Relaxed structures from a DFT study of a Mo vacancy near the interface of amorphous HfO2 on monolayer MoS2

They can include metastable forms and reference structures, such as a clean host or a free molecule. Learned potentials proposed many of the starting structures, and made any amorphous part.

A periodic cell (H8Hf46Mo15O96S32), relaxed in r2SCAN+rVV10:
197
Lattice="12.6898 0 0 0 10.9897 0 0 0 19.6023" pbc="T T T"
S 12.239 9.906 1.242
S 10.865 6.999 1.435
S 1.348 1.498 1.509
S 7.631 1.569 1.503
S 10.808 1.58 1.504
S 12.443 4.222 1.525
S 6.059 4.307 1.547
S 9.253 4.277 1.52
S 7.625 7.027 1.501
S 9.183 9.834 1.464
S 4.501 1.558 1.558
S 2.901 4.287 1.596
S 1.31 7.035 1.604
S 4.406 7.081 1.643
S 2.876 9.787 1.626
S 6.029 9.798 1.577
Mo 10.876 8.899 2.895
Mo 9.225 0.647 3.037
Mo 12.401 0.569 2.985
Mo 9.256 6.132 3.032
Mo 12.473 6.075 3.04
Mo 7.658 8.861 3.05
Mo 2.937 0.592 3.103
Mo 6.091 0.645 3.108
Mo 1.317 3.31 3.111
Mo 4.507 3.372 3.122
Mo 7.663 3.39 3.081
Mo 10.834 3.374 3.092
Mo 6.064 6.136 3.111
Mo 2.86 6.085 3.204
Mo 4.479 8.923 3.203
S 12.549 9.682 4.36
S 10.879 7.08 4.515
S 9.311 9.75 4.504
S 1.278 1.434 4.613
S 10.827 1.499 4.599
S 7.683 1.563 4.647
S 9.256 4.325 4.633
S 12.422 4.266 4.647
S 7.695 7.05 4.622
S 4.511 1.543 4.674
S 2.909 4.204 4.698
S 6.098 4.306 4.66
S 1.323 6.899 4.724
S 4.494 7.042 4.718
S 6.159 9.805 4.676
S 3.02 9.835 4.759
H 9.027 10.059 6.674
H 11.235 7.395 6.978
O 2.478 1.98 7.208
H 9.021 3.358 7.152
O 11.88 10.592 7.217
O 12.061 2.519 7.314
O 9.132 10.745 7.343
H 6.289 5.375 7.416
O 12.113 7.46 7.373
Hf 10.725 1.135 7.534
O 6.704 6.248 7.532
O 1.585 4.706 7.605
O 3.635 6.563 7.622
O 5.317 3.816 7.77
O 4.3 9.732 7.822
O 8.947 2.756 7.912
O 1.894 9.722 7.96
O 5.161 1.031 8.243
Hf 3.088 0.455 8.3
Hf 1.031 2.797 8.332
Hf 3.585 4.671 8.262
O 11.006 4.927 8.335
Hf 12.646 9.238 8.388
O 7.557 8.918 8.468
Hf 6.581 2.533 8.647
Hf 0.09 5.766 8.555
Hf 3.242 8.162 8.632
Hf 5.971 10.154 8.84
O 1.283 7.457 9.049
O 7.492 0.621 9.24
O 1.021 1.051 9.281
Hf 7.192 6.983 9.25
O 10.473 0.657 9.431
O 9.104 6.375 9.415
O 10.694 8.795 9.4
Hf 9.091 10.005 9.398
O 7.462 4.351 9.547
O 2.967 3.139 9.569
Hf 9.597 4.342 9.604
O 5.289 8.024 9.57
O 0.579 4.203 9.894
O 3.694 5.497 10.146
O 3.155 0.124 10.307
O 0.428 9.649 10.347
O 12.18 6.491 10.436
O 5.938 2.485 10.512
O 11.114 3.134 10.571
O 3.047 8.234 10.759
O 8.432 8.486 10.841
O 5.781 10.521 10.773
Hf 10.203 7.297 10.933
O 8.55 2.599 11.001
O 6.494 6.17 11.089
Hf 1.152 0.465 11.179
Hf 0.865 7.882 11.168
Hf 10.305 1.512 11.316
Hf 4.61 6.911 11.298
O 8.872 10.879 11.306
Hf 7.097 1.012 11.419
Hf 2.927 3.942 11.431
O 10.246 5.283 11.374
Hf 6.837 4.11 11.548
Hf 12.192 4.62 11.626
Hf 4.026 10.136 11.847
O 1.505 5.384 11.954
O 1.779 2.248 12.079
O 11.631 8.212 12.122
O 12.039 0.705 12.197
O 4.874 4.212 12.269
O 5.23 8.552 12.477
O 2.062 10.194 12.481
Hf 8.256 9.247 12.755
O 4.531 0.57 13.046
O 6.853 2.385 13.032
O 8.188 4.633 13.03
O 9.276 7.344 12.983
O 1.503 7.838 13.028
O 3.754 6.505 13.144
O 7.133 10.832 13.176
O 9.804 1.647 13.297
O 12.306 3.531 13.358
O 9.95 9.783 13.521
O 12.194 6.106 13.641
O 2.781 3.974 13.669
Hf 1.787 6.026 13.983
Hf 11.175 0.309 14.143
Hf 1.323 2.546 14.13
Hf 11.059 7.896 14.055
O 6.022 5.912 14.193
Hf 8.536 2.975 14.281
Hf 5.032 7.711 14.33
Hf 5.898 0.845 14.442
Hf 4.638 4.426 14.438
Hf 8.057 6.243 14.391
O 7.192 8.275 14.387
Hf 1.606 9.405 14.378
O 12.255 9.54 14.548
O 1.712 0.493 14.661
O 3.564 9.061 14.833
O 4.796 2.465 15.13
O 10 6.13 15.129
Hf 11.571 4.738 15.162
O 12.446 1.716 15.337
O 0.939 4.516 15.313
O 1.377 7.488 15.374
O 7.528 1.745 15.534
O 10.189 3.229 15.455
O 7.813 4.488 15.515
O 3.432 5.771 15.476
O 5.721 10.264 15.669
O 10.18 0.491 15.817
O 9.918 8.677 15.884
O 2.269 2.55 16.1
O 11.996 6.512 16.394
O 5.256 7.762 16.356
O 7.853 6.894 16.475
O 5.289 4.466 16.608
Hf 7.096 8.86 16.583
O 1.65 9.632 16.639
Hf 1.286 0.674 16.708
Hf 3.906 9.468 16.846
Hf 11.23 2.048 17.029
Hf 4.237 2.416 17.095
Hf 10.181 7.072 17.1
O 11.836 4.049 17.152
Hf 0.834 7.689 17.243
O 8.085 10.489 17.19
O 3.35 0.487 17.291
Hf 1.228 3.941 17.283
Hf 7.194 5.038 17.329
O 12.082 0.081 17.391
Hf 3.801 5.941 17.448
Hf 10.272 10.143 17.373
Hf 7.753 1.518 17.503
O 1.628 5.879 17.846
O 3.072 7.869 17.792
O 5.807 1.53 17.919
O 11.621 8.423 17.917
O 0.546 2.172 18.005
O 7.822 3.405 18.145
O 3.248 3.947 18.058
O 5.668 9.377 18.147
O 9.754 1.247 18.195
O 9.175 5.622 18.218
O 8.976 8.462 18.267
O 5.656 6.075 18.531
H 5.863 10.237 18.547
H 9.551 4.825 18.611
H 5.81 6.911 18.99
H 8.837 8.249 19.196

A periodic cell (H8Hf46Mo15O96S32), relaxed in r2SCAN+rVV10:
197
Lattice="12.6898 0 0 0 10.9897 0 0 0 19.6023" pbc="T T T"
S 2.91 9.846 1.444
S 4.384 1.529 1.511
S 7.58 1.528 1.52
S 2.756 4.173 1.512
S 12.275 4.212 1.53
S 5.952 4.265 1.49
S 9.137 4.259 1.527
S 1.173 6.864 1.455
S 4.292 7.045 1.48
S 7.53 7.024 1.476
S 10.75 7.041 1.526
S 6.007 9.818 1.5
S 9.188 9.793 1.536
S 1.17 1.42 1.561
S 10.738 1.489 1.582
S 0.295 9.358 2.754
Mo 2.705 6.036 3.005
Mo 5.92 6.119 3.017
Mo 9.108 6.11 3.05
Mo 4.38 8.927 2.998
Mo 7.536 8.851 3.043
Mo 2.827 0.611 3.108
Mo 5.981 0.627 3.069
Mo 9.141 0.597 3.114
Mo 1.177 3.293 3.09
Mo 10.693 3.344 3.117
Mo 4.386 3.351 3.061
Mo 7.537 3.372 3.066
Mo 12.293 6.044 3.089
Mo 10.664 8.839 3.128
Mo 12.267 0.635 3.175
S 4.293 7.055 4.533
S 7.535 1.548 4.645
S 4.412 1.553 4.637
S 2.786 4.243 4.614
S 5.944 4.319 4.604
S 9.093 4.305 4.639
S 1.18 6.93 4.579
S 7.494 7.022 4.587
S 10.679 6.99 4.628
S 9.075 9.716 4.63
S 2.845 9.805 4.588
S 5.961 9.769 4.61
S 1.198 1.494 4.678
S 10.671 1.535 4.716
S 12.291 4.235 4.654
S 12.341 9.721 4.655
H 8.975 10.115 6.713
H 11.233 7.405 7.036
O 2.526 2.009 7.217
H 9.086 3.363 7.159
O 11.907 10.588 7.18
O 12.109 2.525 7.321
H 6.331 5.391 7.417
O 12.135 7.485 7.373
O 9.178 10.773 7.387
O 6.749 6.26 7.546
Hf 10.765 1.156 7.559
O 1.626 4.731 7.609
O 3.682 6.582 7.631
O 5.36 3.835 7.782
O 4.337 9.76 7.815
O 9.014 2.764 7.923
O 1.927 9.753 7.953
Hf 3.131 0.481 8.305
O 5.204 1.051 8.252
Hf 1.076 2.822 8.34
Hf 3.629 4.692 8.268
O 11.047 4.947 8.333
Hf 12.685 9.257 8.398
O 7.601 8.942 8.472
Hf 0.13 5.788 8.554
Hf 3.28 8.19 8.619
Hf 6.623 2.55 8.654
Hf 6.01 10.172 8.845
O 1.315 7.491 9.037
O 7.532 0.639 9.255
O 1.057 1.069 9.281
Hf 7.239 7.005 9.254
O 9.149 6.394 9.423
O 10.738 8.809 9.409
Hf 9.134 10.021 9.416
O 10.542 0.655 9.452
O 3.004 3.158 9.578
O 7.514 4.359 9.55
Hf 9.645 4.36 9.608
O 5.333 8.054 9.565
O 0.613 4.226 9.89
O 3.743 5.509 10.155
O 3.196 0.146 10.311
O 12.229 6.511 10.439
O 0.469 9.671 10.351
O 5.981 2.503 10.518
O 11.159 3.15 10.575
O 3.085 8.254 10.746
O 5.821 10.538 10.777
Hf 10.251 7.313 10.941
O 8.475 8.502 10.851
O 8.597 2.614 11.01
O 6.533 6.187 11.084
Hf 1.196 0.488 11.182
Hf 0.91 7.905 11.17
Hf 10.35 1.53 11.327
Hf 4.653 6.942 11.287
O 8.915 10.898 11.318
Hf 7.138 1.029 11.426
Hf 2.984 3.958 11.443
O 10.297 5.3 11.378
Hf 6.886 4.127 11.552
Hf 12.241 4.636 11.631
Hf 4.069 10.16 11.855
O 1.551 5.392 11.959
O 1.826 2.268 12.084
O 11.679 8.231 12.127
O 12.087 0.725 12.205
O 4.927 4.212 12.279
O 5.266 8.571 12.481
O 2.104 10.211 12.481
Hf 8.305 9.265 12.764
O 4.581 0.597 13.045
O 6.904 2.403 13.038
O 8.241 4.65 13.03
O 9.327 7.361 12.988
O 1.552 7.854 13.027
O 3.799 6.515 13.126
O 7.176 10.846 13.18
O 9.854 1.664 13.305
O 12.351 3.546 13.365
O 9.999 9.802 13.528
O 12.243 6.123 13.646
O 2.831 3.99 13.678
Hf 1.836 6.043 13.984
Hf 11.228 0.326 14.147
Hf 1.37 2.564 14.136
Hf 11.109 7.911 14.062
O 6.074 5.925 14.184
Hf 8.586 2.993 14.284
Hf 5.068 7.714 14.329
Hf 5.947 0.863 14.447
Hf 4.692 4.438 14.439
Hf 8.107 6.26 14.392
O 7.235 8.289 14.388
Hf 1.652 9.423 14.38
O 12.302 9.557 14.554
O 1.757 0.511 14.662
O 3.609 9.077 14.83
O 4.841 2.478 15.133
O 10.05 6.147 15.134
Hf 11.62 4.755 15.171
O 12.496 1.731 15.35
O 0.99 4.535 15.316
O 1.418 7.506 15.374
O 7.576 1.762 15.538
O 10.238 3.246 15.464
O 7.866 4.507 15.512
O 3.497 5.81 15.461
O 5.764 10.281 15.667
O 10.233 0.511 15.821
O 9.975 8.691 15.885
O 2.316 2.567 16.102
O 12.044 6.53 16.406
O 5.299 7.775 16.353
O 7.905 6.912 16.476
O 5.343 4.484 16.595
Hf 7.136 8.873 16.579
O 1.694 9.651 16.638
Hf 1.333 0.693 16.713
Hf 3.951 9.489 16.843
Hf 11.278 2.067 17.04
Hf 4.287 2.431 17.097
Hf 10.23 7.091 17.11
O 11.889 4.065 17.157
Hf 0.885 7.707 17.247
O 8.133 10.5 17.176
O 3.397 0.505 17.286
Hf 1.283 3.959 17.286
Hf 7.249 5.052 17.327
O 12.127 0.1 17.414
Hf 3.858 5.968 17.439
Hf 10.316 10.159 17.365
Hf 7.8 1.53 17.508
O 1.692 5.897 17.824
O 3.118 7.893 17.787
O 5.855 1.542 17.92
O 11.67 8.446 17.934
O 0.6 2.19 18.013
O 3.308 3.971 18.046
O 7.876 3.417 18.14
O 5.711 9.398 18.135
O 9.801 1.256 18.203
O 9.224 5.64 18.224
O 9.027 8.486 18.276
O 5.719 6.088 18.509
H 5.903 10.261 18.532
H 9.599 4.849 18.63
H 5.88 6.899 19.006
H 8.896 8.258 19.202

A periodic cell (H8Hf46Mo15O96S32, charge +1, net moment 1 μB), relaxed in r2SCAN+rVV10:
197
Lattice="12.6898 0 0 0 10.9897 0 0 0 19.6023" pbc="T T T"
S 12.504 9.684 1.419
S 4.651 1.406 1.549
S 7.775 1.386 1.469
S 10.964 1.402 1.476
S 6.185 4.138 1.52
S 9.405 4.11 1.475
S 12.637 4.12 1.55
S 11.094 6.835 1.48
S 7.773 6.861 1.481
S 6.183 9.621 1.549
S 9.373 9.645 1.462
S 1.49 1.367 1.571
S 3.026 4.141 1.637
S 4.499 6.9 1.642
S 3.083 9.695 1.596
Mo 9.371 0.477 3.019
Mo 12.501 0.453 3.047
Mo 7.806 3.219 3.034
Mo 9.407 5.953 3.003
S 1.494 7.643 3.03
Mo 7.812 8.697 3.034
Mo 10.989 8.71 2.966
Mo 3.12 0.465 3.124
Mo 6.239 0.471 3.086
Mo 4.659 3.202 3.137
Mo 10.977 3.206 3.061
Mo 6.208 5.96 3.083
Mo 1.46 3.192 3.169
Mo 12.577 5.841 3.171
Mo 4.66 8.737 3.182
Mo 3.062 5.846 3.263
S 9.427 9.603 4.535
S 12.588 9.628 4.474
S 1.423 1.283 4.643
S 7.826 1.403 4.61
S 10.915 1.371 4.599
S 6.272 4.138 4.641
S 9.385 4.148 4.588
S 7.84 6.869 4.589
S 10.955 6.884 4.567
S 4.697 1.373 4.69
S 12.504 4.057 4.716
S 4.68 6.864 4.727
S 6.311 9.632 4.663
S 3.143 9.655 4.689
S 3.101 4.026 4.784
S 1.441 6.716 4.85
H 9.026 10.084 6.686
H 11.159 7.433 7.052
O 2.441 2.039 7.198
H 9.011 3.403 7.157
O 11.835 10.629 7.2
O 12.021 2.557 7.3
O 9.094 10.794 7.333
H 6.255 5.428 7.415
O 12.073 7.506 7.353
O 6.666 6.306 7.517
Hf 10.684 1.176 7.558
O 1.529 4.773 7.57
O 3.566 6.627 7.583
O 5.275 3.879 7.761
O 4.257 9.795 7.806
O 8.922 2.794 7.91
O 1.854 9.781 7.944
O 5.118 1.09 8.239
Hf 3.048 0.516 8.304
Hf 0.989 2.855 8.324
Hf 3.544 4.732 8.252
O 10.962 4.981 8.329
Hf 12.607 9.287 8.389
O 7.516 8.971 8.466
Hf 6.538 2.588 8.646
Hf 0.043 5.818 8.569
Hf 3.201 8.22 8.622
Hf 5.93 10.209 8.835
O 1.237 7.519 9.039
O 7.452 0.675 9.232
Hf 7.151 7.035 9.244
O 0.979 1.11 9.271
O 10.45 0.69 9.443
O 9.061 6.427 9.417
O 10.653 8.836 9.387
Hf 9.048 10.05 9.403
O 2.919 3.202 9.549
O 7.422 4.402 9.537
Hf 9.556 4.393 9.607
O 5.242 8.078 9.554
O 0.538 4.257 9.882
O 3.651 5.559 10.127
O 3.11 0.184 10.304
O 0.385 9.709 10.34
O 12.142 6.545 10.441
O 5.893 2.54 10.507
O 11.078 3.184 10.569
O 3.003 8.29 10.751
O 8.393 8.54 10.84
O 5.737 10.577 10.765
Hf 10.162 7.348 10.937
O 8.51 2.654 10.996
O 6.448 6.225 11.078
Hf 1.108 0.525 11.176
Hf 0.824 7.944 11.168
Hf 10.263 1.566 11.322
Hf 4.564 6.968 11.294
O 8.828 10.934 11.304
Hf 7.053 1.067 11.417
Hf 2.885 3.996 11.424
O 10.208 5.333 11.374
Hf 6.792 4.166 11.543
Hf 12.153 4.671 11.63
Hf 3.983 10.193 11.845
O 1.467 5.435 11.947
O 1.736 2.309 12.072
O 11.589 8.273 12.12
O 12 0.761 12.201
O 4.828 4.273 12.259
O 5.186 8.607 12.47
O 2.017 10.251 12.476
Hf 8.219 9.305 12.756
O 4.489 0.629 13.041
O 6.809 2.442 13.026
O 8.144 4.687 13.023
O 9.237 7.399 12.981
O 1.459 7.894 13.025
O 3.712 6.563 13.143
O 7.088 10.887 13.172
O 9.764 1.7 13.297
O 12.264 3.581 13.361
O 9.913 9.841 13.521
O 12.15 6.154 13.626
O 2.739 4.03 13.666
Hf 1.748 6.081 13.978
Hf 11.139 0.363 14.142
Hf 1.285 2.602 14.133
Hf 11.022 7.948 14.054
O 5.977 5.968 14.19
Hf 8.493 3.029 14.276
Hf 4.992 7.771 14.326
Hf 5.853 0.901 14.439
Hf 4.596 4.481 14.434
Hf 8.012 6.296 14.382
O 7.149 8.332 14.384
Hf 1.566 9.465 14.374
O 12.214 9.592 14.558
O 1.671 0.553 14.662
O 3.523 9.122 14.829
O 4.751 2.521 15.13
O 9.952 6.178 15.122
Hf 11.527 4.792 15.154
O 12.408 1.772 15.349
O 0.895 4.578 15.314
O 1.349 7.543 15.37
O 7.483 1.802 15.53
O 10.146 3.283 15.456
O 7.768 4.539 15.508
O 3.387 5.819 15.477
O 5.678 10.321 15.668
O 10.143 0.551 15.818
O 9.862 8.735 15.879
O 2.225 2.613 16.107
O 11.946 6.598 16.361
O 5.213 7.817 16.357
O 7.808 6.941 16.463
O 5.244 4.519 16.612
Hf 7.058 8.914 16.577
O 1.603 9.692 16.637
Hf 1.24 0.736 16.713
Hf 3.864 9.53 16.841
Hf 11.185 2.111 17.033
Hf 4.193 2.482 17.094
Hf 10.123 7.125 17.088
O 11.789 4.12 17.154
Hf 0.781 7.753 17.226
O 8.04 10.552 17.185
O 3.305 0.547 17.295
Hf 1.182 4.008 17.285
Hf 7.152 5.091 17.32
O 12.033 0.14 17.415
Hf 3.76 6.007 17.442
Hf 10.217 10.201 17.36
Hf 7.708 1.579 17.499
O 3.031 7.932 17.796
O 5.762 1.596 17.925
O 1.568 5.952 17.864
O 11.554 8.475 17.933
O 0.501 2.239 18.013
O 3.202 4.018 18.067
O 5.624 9.443 18.144
O 9.71 1.307 18.202
O 7.786 3.464 18.15
O 9.134 5.681 18.228
O 8.887 8.509 18.241
O 5.623 6.139 18.529
H 5.821 10.316 18.518
H 9.513 4.869 18.585
H 5.781 7.007 18.923
H 8.735 8.27 19.16

A periodic cell (H8Hf46Mo15O96S32, charge +1, net moment 1 μB), relaxed in r2SCAN+rVV10:
197
Lattice="12.6898 0 0 0 10.9897 0 0 0 19.6023" pbc="T T T"
S 12.301 9.766 1.294
S 10.935 6.892 1.445
S 1.393 1.386 1.536
S 7.671 1.446 1.507
S 10.868 1.46 1.505
S 12.518 4.134 1.526
S 9.303 4.165 1.508
S 7.682 6.914 1.504
S 9.226 9.718 1.481
S 4.538 1.434 1.579
S 2.957 4.159 1.604
S 6.1 4.182 1.553
S 4.485 6.949 1.637
S 6.07 9.677 1.583
S 1.412 6.99 1.697
S 2.896 9.655 1.665
Mo 10.919 8.796 2.907
Mo 9.272 0.537 3.044
Mo 12.443 0.475 3.031
Mo 9.312 6.019 3.028
Mo 2.973 0.474 3.126
Mo 6.131 0.521 3.121
Mo 1.371 3.21 3.131
Mo 4.55 3.252 3.149
Mo 7.713 3.27 3.076
Mo 10.891 3.273 3.082
Mo 6.13 6.013 3.116
Mo 12.518 5.962 3.074
Mo 7.704 8.741 3.065
Mo 2.957 5.955 3.192
Mo 4.545 8.782 3.214
S 12.549 9.618 4.429
S 10.919 6.965 4.528
S 9.353 9.645 4.525
S 1.325 1.337 4.646
S 7.729 1.449 4.649
S 10.86 1.416 4.603
S 9.309 4.211 4.622
S 7.758 6.927 4.63
S 4.551 1.409 4.702
S 2.958 4.104 4.729
S 6.162 4.18 4.669
S 12.468 4.155 4.665
S 1.371 6.829 4.714
S 4.569 6.901 4.729
S 3.025 9.636 4.738
S 6.203 9.682 4.694
H 9.052 10.077 6.685
H 11.174 7.42 7.053
O 2.457 2.015 7.186
H 9.031 3.391 7.156
O 11.859 10.621 7.2
O 12.049 2.548 7.286
O 9.119 10.786 7.334
H 6.274 5.41 7.428
O 12.087 7.492 7.355
O 6.686 6.288 7.521
Hf 10.711 1.168 7.555
O 1.564 4.75 7.582
O 3.604 6.61 7.601
O 5.298 3.861 7.763
O 4.281 9.781 7.799
O 8.947 2.781 7.909
O 1.877 9.769 7.944
O 5.142 1.075 8.239
Hf 3.071 0.503 8.304
Hf 1.012 2.838 8.32
Hf 3.57 4.716 8.261
O 10.988 4.965 8.325
Hf 12.629 9.273 8.384
O 7.54 8.958 8.46
Hf 6.563 2.572 8.649
Hf 0.071 5.804 8.557
Hf 3.224 8.209 8.621
Hf 5.953 10.193 8.835
O 1.262 7.504 9.033
O 7.476 0.659 9.232
Hf 7.177 7.023 9.246
O 1.003 1.095 9.271
O 10.473 0.678 9.442
O 9.086 6.411 9.411
O 10.676 8.823 9.386
Hf 9.073 10.038 9.4
O 7.448 4.383 9.538
O 2.946 3.176 9.551
Hf 9.583 4.378 9.602
O 5.268 8.069 9.556
O 0.558 4.239 9.877
O 3.679 5.532 10.139
O 3.135 0.163 10.304
O 0.408 9.692 10.336
O 12.17 6.528 10.435
O 5.919 2.522 10.509
O 11.101 3.167 10.566
O 3.027 8.271 10.748
O 8.417 8.521 10.835
O 5.761 10.561 10.766
Hf 10.188 7.331 10.93
O 8.535 2.635 10.998
O 6.472 6.208 11.077
Hf 1.132 0.504 11.174
Hf 0.848 7.927 11.163
Hf 10.289 1.549 11.321
Hf 4.59 6.953 11.291
O 8.854 10.915 11.303
Hf 7.08 1.049 11.418
Hf 2.918 3.97 11.429
O 10.234 5.317 11.369
Hf 6.821 4.148 11.544
Hf 12.18 4.652 11.625
Hf 4.008 10.176 11.847
O 1.495 5.405 11.947
O 1.764 2.285 12.072
O 11.615 8.253 12.116
O 12.025 0.741 12.2
O 4.86 4.245 12.266
O 5.211 8.589 12.472
O 2.04 10.227 12.473
Hf 8.243 9.284 12.753
O 4.513 0.611 13.043
O 6.837 2.421 13.029
O 8.173 4.668 13.026
O 9.262 7.379 12.978
O 1.485 7.869 13.021
O 3.74 6.54 13.138
O 7.113 10.865 13.171
O 9.789 1.68 13.298
O 12.291 3.56 13.356
O 9.936 9.819 13.521
O 12.178 6.135 13.628
O 2.769 4.005 13.666
Hf 1.775 6.057 13.975
Hf 11.047 7.928 14.049
Hf 11.163 0.342 14.142
Hf 1.31 2.578 14.129
O 6.006 5.946 14.192
Hf 8.521 3.01 14.278
Hf 5.018 7.745 14.325
Hf 5.881 0.88 14.438
Hf 4.625 4.457 14.434
Hf 8.041 6.277 14.385
O 7.176 8.311 14.384
Hf 1.591 9.44 14.372
O 12.241 9.571 14.552
O 1.698 0.527 14.659
O 3.55 9.097 14.827
O 4.782 2.499 15.133
O 9.983 6.16 15.122
Hf 11.556 4.769 15.154
O 12.435 1.749 15.344
O 0.924 4.55 15.309
O 1.371 7.519 15.367
O 7.512 1.779 15.531
O 10.174 3.262 15.456
O 7.798 4.521 15.512
O 3.417 5.8 15.473
O 5.706 10.3 15.668
O 10.168 0.527 15.819
O 9.897 8.712 15.881
O 2.256 2.585 16.103
O 11.98 6.556 16.375
O 5.241 7.795 16.355
O 7.837 6.926 16.471
O 5.274 4.499 16.613
Hf 7.082 8.896 16.573
O 1.634 9.665 16.635
Hf 1.27 0.709 16.708
Hf 3.889 9.503 16.839
Hf 11.214 2.085 17.031
Hf 4.222 2.451 17.096
Hf 10.16 7.102 17.089
O 11.821 4.088 17.152
Hf 0.815 7.724 17.23
O 8.07 10.524 17.194
O 3.333 0.52 17.297
Hf 1.212 3.978 17.28
Hf 7.179 5.072 17.324
O 12.065 0.117 17.406
Hf 3.789 5.977 17.441
Hf 10.255 10.175 17.363
Hf 7.738 1.555 17.497
O 3.061 7.905 17.796
O 5.793 1.564 17.928
O 1.606 5.918 17.858
O 11.6 8.451 17.921
O 0.535 2.211 18.012
O 3.234 3.986 18.064
O 5.652 9.423 18.146
O 9.738 1.288 18.203
O 7.803 3.441 18.154
O 9.165 5.656 18.227
O 8.951 8.489 18.26
O 5.648 6.123 18.535
H 5.849 10.302 18.506
H 9.546 4.839 18.571
H 5.804 7.002 18.903
H 8.814 8.249 19.181
